Computed values

Cu13Ge2 (P-1), (001) surface | r²SCAN | workfunction 4.49 eV
V2FeB2 (P4/mbm, #127) | r²SCAN | formation energy -0.68 eV/atom
NiAuIn2 (P-3m1, #164) | r²SCAN | cell volume per atom 19.7 Å3/atom
ScZr2Sb (P4_2/mmc, #131), (2 0 1)-oriented surface | r²SCAN | surface energy 1.31 J m⁻²
Y5ZrN6 (C2/m, #12) | r²SCAN | cell volume per atom 14.1 Å3/atom
Ni7VS16 (R-3, #148) | r²SCAN (remark: the magnetic order is undecided) | maximum local magnetic moment 2.08 μ_B | J_s 0.03 T | min(E_non-FM) − E_FM -119 meV per magnetic atom
Sc24Al40O95Te (P1, #1) | r²SCAN | density 3.89 g/cm3 | energy above the convex hull of competing phases 67 meV per atom | cohesive energy 6.63 eV/atom
In2TeSe (P-6m2, #187) | r²SCAN | cell volume per atom 34.0 Å3/atom